Calculated properties

At the r²SCAN ΔSCF on r²SCAN+rVV10 geometries level, a C atom (in C2H6Al; bonded to 3 H and Al; C-Al 1.99 Å) of the adsorbed product of the step O-H* + AlMe3 → O-AlMe2* + CH4 on fully oxygen-covered TiN(111), with the O adatoms extending the N sublattice and a third of them carrying H (coverage = 1.08/nm2) (remark: not checked against measurements; an idealized termination; the product may have lower forms) shows an initial-state part of the C 1s shift (relative to C bonded to 3 H and Al in gaseous AlMe3, after adding the adsorbate-free surface's work function) of -0.48 eV.
At the RPBE ΔSCF on r²SCAN+rVV10 geometries level, a Cl atom (in BCl2; bonded to B, and to Co of the surface; one of 2 alike) of the adsorbed product of the step BCl3 → BCl2* + Cl* on clean (0001) surface of cobalt (coverage = 1.19/nm2) (remark: not checked against measurements; the product may have lower forms) shows a Cl 2p3/2 BE shift (after adding the work function of the surface without adsorbates, reference: Cl attached to B in BCl3 vapor) of -2.87 eV.
At the DD-PBE0 on HSE06 geometries level, the yttrium–hydrogen complex (Y_{Hf}–H_{i}) in ordered Hf0.5Zr0.5O2 (space group Pc) (polar orthorhombic phase, Hf and Zr in alternate (001) planes, charge +1, spin 1/2, about C1 symmetry, nucleus: Zr with 7 O at 2.06 to 2.24 Å, 2.16 Å from the atom with the most spin) shows a ⁹¹Zr quadrupole coupling constant CQ of 30.1 MHz and a local spin population from Voronoi analysis of -0.021 electrons.
At the PBEsol level, a CuInP2S6-type CuAlP2Se6 monolayer (upward dipole, relaxed starting from a polar structure) (remark: not checked against measurements; another form is lower than the polar one) shows a valence-band maximum (VBM) vs. vacuum above the slab of -5.299 eV and a CB edge position vs. top vacuum level of -3.904 eV.
At the r²SCAN + transition-state theory with a kT/h prefactor level, an ordinary Si-O bond near the interface of Si4O5N2 with Si(001) (1.3 Å into the Si from interface 2, total charge 0, reaction: Si-O + H2 → Si-H + H-O) (remark: one path at one site in one model; not checked against measurements) shows a log10 of the ZPE-corrected forward rate constant in s⁻¹ at 125 °C of -1.1, a log10 of the ZPE-corrected forward rate constant in s⁻¹ at 400 °C of 4.9, a log10 of the reverse-reaction rate per second with zero-point vibrational energy correction, 125 °C of 1.0 and a log10 of the reverse-reaction rate per second with zero-point vibrational energy correction, 400 °C of 6.1.
According to r²SCAN+rVV10, a free-standing (101) film of 6 cation layers cut from anatase (I41/amd) TiO2 (2×1 cell, bare, doped with 1 Ge for Ti per 39 Å² cell, dopants in the middle layers) (remark: not checked against measurements; the k-mesh can miss a band edge) has a VBM depth below the mean vacuum level of the two faces of 7.68 eV, an Eea averaged over the two sides of 5.00 eV and a calculated E_gap (counting any surface states) of 2.7 eV.
At the r²SCAN+rVV10 level, initially bare ZrN(100), after replacing 2.4 N per nm² by 3 Cl each (A = 0.84 nm² per surface cell) shows a work function of 5.32 eV and a work-function difference, modified minus unmodified surface of 3.03 eV.
At the harmonic transition-state theory on RPBE//rev-vdW-DF2 level, the surface dissociation step RuH(PF3)2* + * → Ru(PF3)2* + H* on Al/Ru-terminated RuAl(110) (remark: the saddle has no imaginary mode on a rigid slab) shows a log10(k1/s⁻¹), forward step, T = 200 °C of 13.0, a log10(k1/s⁻¹), forward step, T = 300 °C of 12.9 and a log10(k1/s⁻¹), forward step, T = 400 °C of 12.9.
According to rev-vdW-DF2, Al(CH3CH(CH2)CH3)2Cl adsorbed on Al/Cu-terminated θ-CuAl2(101) (remark: this method missed its lab check) has a chemisorption or physisorption energy (negative if bound) of -1.54 eV and a reaction energy to form it from solid aluminum and gaseous CH4, HCl and H2 of 2.46 eV.
At the B3LYP-D4/C-PCM level, the first transition state in the aqueous oxidation of the Si-H bond of SiH(SiH3)2-H (a cluster model of silicon) by HO2⁻ (no further explicit waters, etchant at 1 mol/L, multistep oxidation; at this point: Si-O forms) shows a Si–H distance to the leaving group of 1.487 Å, an imaginary frequency magnitude of 42 cm⁻¹, a forming Si–O bond distance of 2.520 Å and an angle between the incoming and leaving groups at the reaction center of 71 degrees.
At the HSE06 level, Mn on Al's site in Al4Sb3As (space group P-43m) (an ordered alloy) (remark: not converged with the cell's size; spin-orbit coupling matters here, and is left out; less sure for a partly filled d or f shell; this method missed its lab check) shows a (1−/0) defect level above the top of the valence band of 0.15 eV and a (1−/0) defect level below the bottom of the conduction band of 1.27 eV.
According to PBEsol on HSE06 geometries, the magnesium–magnesium complex (Mg_{Al}–Mg_{Al}) in alpha-Al2O3 (space group R-3c) (charge 0, spin 1, about Ci symmetry, nucleus: Al with 6 O at 1.83 to 1.98 Å, 1.96 Å from the atom with the most spin, mean of 2 alike) (remark: the isotropic part lacks core polarization) has an isotropic ²⁷Al HFCC of -5.42 MHz and a ²⁷Al dipolar hyperfine coupling b (A∥ = a_iso + 2b) of 0.28 MHz.
According to HSE06, a complex of a substitutional fluorine impurity at the carbon site and a substitutional vanadium impurity at the silicon site in 4H-SiC (space group P6_3mc) (4H polytype, charge +1, spin 3/2, on the hexagonal site of C and the quasi-cubic site of Si, about C1 symmetry, nucleus: Si with 4 C at 1.85 to 1.89 Å, 3.08 Å from the atom with the most spin) (remark: this charge is never the stable one; a state with opposed spins is lower; the ground state is unsure; the isotropic part lacks core polarization) has a ²⁹Si HFC Axx (principal value of smallest magnitude) of -19.0 MHz, a ²⁹Si principal hyperfine coupling constant (intermediate in magnitude) of -19.4 MHz and a largest-magnitude principal component of A(²⁹Si) of -21.3 MHz.
At the rev-vdW-DF2 on r²SCAN+rVV10 geometries level, Ta adatom on freestanding pristine h-BN monolayer, biaxially stretched by 6% (remark: the same calculation in r2SCAN+rVV10 missed its lab check) shows an Eb at the lowest-energy site, relative to the free atom (positive = bound) of 1.21 eV and an ETS (through-sheet penetration, free atom = 0) of 0.69 eV.
According to HSE06, amorphous indium gallium oxide (In:Ga = 1:1 in atomic ratio) with interstitial oxygen (site whose q = 0 optimized structure is a peroxide, cation distances 2.00 Å (Ga) and 2.16 Å (In) for one O, 2.22, 2.34 and 2.53 Å (all In) for the other, n-type limit with EF at the CBM, ½O2 reservoir) (remark: a learned potential made the glass; not checked against measurements, and a related check on crystals missed; a single hole may be bound too weakly; one site in one model; includes a lasting rearrangement of the glass) has a formation energy of the defect in the -1 charge state of 0.48 eV.
According to binary-encounter-Bethe (BEB) theory on G0W0 levels//ωB97X-D3(BJ), gaseous GaMe(NiPr2) (name: (diisopropylamido)(methyl)gallium) (remark: not checked against measurements) has a total electron-impact ionization cross section at 50 eV of 25.8 Å², a total electron-impact ionization cross section at 70 eV of 27.1 Å², a total electron-impact ionization cross section at 100 eV of 26.2 Å², a total electron-impact ionization cross section at 200 eV of 20.8 Å², a total electron-impact ionization cross section at 500 eV of 12.4 Å² and a total electron-impact ionization cross section at 1000 eV of 7.58 Å².
According to PBEsol ΔSCF on r²SCAN+rVV10 geometries, a Cl atom (in AlCl2; bonded to Al, and to Hf of the surface; accepting an H bond from O) of reacted AlCl3 (split into AlCl2 (on Hf and O) and Cl (on Hf)) on hydroxylated monoclinic HfO2(001), with 7.6 bridging OH per nm² (coverage 0.95 per nm²) (remark: not checked against measurements; other products may be lower) has a Cl 2p3/2 BE shift (reference: Cl attached to Al in AlCl3 vapor) of -2.52 eV.
At the r²SCAN+rVV10 level, the band of the umbrella of CH3 bonded to C (mixed with the scissor of CH2 bonded to C and Ru; C-C stretch of CH2 bonded to C and Ru; the lower in wavenumber of 2 such; one mode per cell) at the reacting site after the step Ru(dmbd)(CO)3 → Ru(dmbd)(CO)2* + CO* (dmbd = 2,3-dimethylbutadiene) on clean (110) surface of tungsten (A_cell = 1.1 nm²) (remark: such values missed their lab check in r2SCAN+rVV10; the product may have lower forms) shows an ω_harm of 1357 cm⁻¹ and a harmonic frequency with H replaced by D of 1040 cm⁻¹.
At the rev-vdW-DF2 level, HCOOH adsorbed on the Ru(10-15) surface with 1.8 preadsorbed Cp ligands per nm² (lateral cell area: 1.69 nm²) (remark: this method missed its lab check on clean surfaces; an adsorbed state may be short-lived; the clean surface's cell may differ in width) shows a weakening of adsorption relative to the clean surface (positive if weaker) of 0.12 eV.
At the DLPNO-CCSD(T)/CBS//B3LYP-D4 plus ωB97M-V/SMD solvation level, the reaction SiHF2-SiH3 + NH2O⁻ (Si-Si cleavage, aqueous, Si cluster model) (with 3 extra explicit water molecules and 1 M etchant, via an associative route) (remark: this method missed its lab check) shows a free energy of the product complex with respect to the isolated reactants at 25 °C of -165.0 kJ/mol.
At the rev-vdW-DF2//r²SCAN+rVV10 level, the reaction Ga* + 3 F* + 2 Zn(C2H5)2(g) → Ga vacancy + GaF(C2H5)2(g) + 2 ZnF(C2H5)(g) at a top Ga atom (originally bonded to 6 F) on GaF3(01-12) surface at a six-coordinate site (A = 2.01 nm² per surface cell) (remark: r2SCAN+rVV10 missed its lab check on which materials etch) shows an overall ΔE per removed atom of 2.67 eV.
According to LAK on r²SCAN geometries, an O atom (bonded to 2 Ga and 1 Zn; 2.96 Å from the defect) at an O vacancy with one H 3.7 Å away (charge -1; as H on metal; the missing O was bonded to 1 Ga and 3 Zn; the metals nearest to the vacant site are Ga at 1.3 Å, Ga at 1.7 Å, Zn at 2.3 Å, Zn at 3.3 Å and Zn at 3.4 Å) in amorphous multicomponent oxide with In, Ga and Zn cations in a mole ratio of 1:3:6 (remark: such values missed their lab check; a learned potential made the glass; metals trap two of the electrons, and in HSE06 such forms are almost never as stable as charge +1; the sign means little, as η is near 1) has a nuclear quadrupole coupling constant C_Q of ¹⁷O of 3.00 MHz.
At the HSE06 on r²SCAN geometries level, an O atom (bonded to 1 In, 1 Ga and 1 Zn; 2.97 Å from the defect) at an O vacancy holding one H (charge +1; as H on metal; the missing O was bonded to 1 In, 1 Ga and 1 Zn; nearest metals Ga at 1.7 Å, In at 2.3 Å, Zn at 2.4 Å, In at 3.3 Å and Zn at 3.3 Å) in amorphous multicomponent oxide with In, Ga and Zn cations in a mole ratio of 2:1:2 (remark: such values missed their lab check; a learned potential made the glass) shows a nuclear quadrupole coupling constant C_Q of ¹⁷O of 4.32 MHz.
According to transition-state theory on HSE06-D3(BJ)//r²SCAN+rVV10 with a ωB97M-V cluster correction, the reaction O-SiMe2Cl* + NH3 → O-SiMe2(NH2)* + HCl (co-reactant's ligand exchange; following O-H* + SiMe2Cl2 → O-SiMe2Cl* + HCl; the grafted Si is bonded to one O of the surface) on α-cristobalite SiO2(101) with 4.9 single silanols per nm² (1.63 nm² cell) (remark: r2SCAN+rVV10 missed its lab check on barriers; a higher saddle may lie on the way; the products lie above the transition state) has a log10 of the first-order rate constant in s⁻¹ for barrier crossing from the adsorbed state at 300 °C of 3.5 and a log10 of the first-order rate constant in s⁻¹ for barrier crossing from the adsorbed state at 400 °C of 4.7.